{"compound": "N on Si's site near the interface of SiO2 on Si(001)", "system": "2.8 Å from interface 1 on the Si side", "method": "HSE06", "remark": "one site in one model; includes a wider rearrangement of the stack; this method missed its lab check", "defect level (+1/0) above EV of silicon [eV]": 0.07, "defect level (0/-1) above EV of silicon [eV]": 0.55}
{"compound": "interstitial H near the interface of Hf0.5Zr0.5O2/SiO2 on Si(001)", "system": "interface 1 (upper (001) face of Si, against SiO2), 1.0 Å deep in Si, 2 bonded Si neighbours when charged +1, 1 when charged -1", "method": "HSE06", "remark": "one site in one model; not converged with the cell's size; its depth differs with its charge; this method missed its lab check", "defect level (+1/-1) above EV of silicon [eV]": 0.74, "Ec − E(+1/-1), Si [eV]": 0.39, "trap energy ET − EV for the +1/-1 transition, with respect to the a-SiO2 valence band [eV]": 4.71, "conduction band minimum of amorphous SiO2 minus the (+1/-1) charge transition level [eV]": 2.76, "trap energy ET − EV for the +1/-1 transition, with respect to the a-Hf0.5Zr0.5O2 valence band [eV]": 3.85, "conduction band minimum of amorphous Hf0.5Zr0.5O2 minus the (+1/-1) charge transition level [eV]": 1.46}
{"compound": "O vacancy near the interface in HfO2/SiO2/Si(110)", "system": "3.5 Å deep in amorphous HfO2 from its first interface with SiO2, interface 2, site bonded to 3 Hf", "method": "HSE06", "remark": "one site in one model; one charge is only metastable; the glass itself may hold the carrier; the defect moves or rebonds away from this site; a lower structure may be missing; this method missed its lab check", "defect level (+2/+1) above EV of silicon [eV]": 1.43, "Ec − E(+2/+1), Si [eV]": -0.30, "trap energy ET − EV for the +2/+1 transition, with respect to the a-SiO2 valence band [eV]": 5.14, "conduction band minimum of amorphous SiO2 minus the (+2/+1) charge transition level [eV]": 2.33, "trap energy ET − EV for the +2/+1 transition, with respect to the a-HfO2 valence band [eV]": 4.18, "conduction band minimum of amorphous HfO2 minus the (+2/+1) charge transition level [eV]": 1.38}
{"compound": "Si vacancy defect near the (001) Si/Si3N4 interface", "system": "3.8 Å into the Si from interface 2, Si coordination 4", "method": "r2SCAN", "remark": "one site in one model; one charge is only metastable; includes a wider rearrangement of the stack; the same calculation in HSE06 missed its lab check", "defect level (-1/-2) above EV of silicon [eV]": 1.02}
{"compound": "a Si dangling bond (backed by three Si) near the interface of ZrO2/SiO2 on Si(001)", "system": "0.6 Å into the Si from interface 1, the upper (001) face of Si against SiO2", "method": "r2SCAN", "remark": "one site in one model; the same calculation in HSE06 failed its lab check", "defect level (0/-1) above EV of silicon [eV]": 0.56}
{"compound": "O vacancy with added 2 H near the interface of Al2O3 on Si(001)", "system": "0.2 Å into the amorphous Al2O3 from interface 1, the upper (001) face of Si against Al2O3", "method": "HSE06", "remark": "one site in one model; the passivant doesn't stay bonded at the defect; includes a wider rearrangement of the stack; its depth differs with its charge; this method missed its lab check", "defect level (+2/0) above EV of silicon [eV]": 0.21}
{"compound": "nitrogen vacancy near the interface of silicon (001) with Si4O5N2", "system": "4.1 Å deep in the a-Si4O5N2 layer measured from interface 1, bonded to 3 Si", "method": "HSE06", "remark": "one site in one model; a metastable level; the defect moves or rebonds away from this site; this method missed its lab check", "defect level (0/-1) above EV of silicon [eV]": 0.73, "Ec − E(0/-1), Si [eV]": 0.39, "trap energy ET − EV for the 0/-1 transition, with respect to the a-Si4O5N2 valence band [eV]": 3.10, "conduction band minimum of amorphous Si4O5N2 minus the (0/-1) charge transition level [eV]": 2.90}
{"compound": "Si vacancy defect near the (001) Si/HfO2 interface", "system": "4-fold Si-coordinated site in Si, 8.5 Å away from interface 1, where the upper Si(001) face meets HfO2", "method": "HISS", "remark": "one site in one model; the same calculation in HSE06 missed its lab check", "defect level (+1/0) above EV of silicon [eV]": 0.63}
{"compound": "nitrogen vacancy near the interface of silicon (001) with Si2N2O", "system": "3.2 Å deep in the a-Si2N2O layer measured from interface 2, bonded to 3 Si", "method": "TASK", "remark": "one site in one model; a metastable level in HSE06; the same calculation in HSE06 missed its lab check", "defect level (+1/0) above EV of silicon [eV]": 0.97, "defect level (0/-1) above EV of silicon [eV]": 0.40}